When the stannite copper manganese tin selenide (103) surface (I4̄2m) (outermost layer Cu, subsurface Se and Sn) is calculated with DFT-r2SCAN, the work function is 5.3 eV.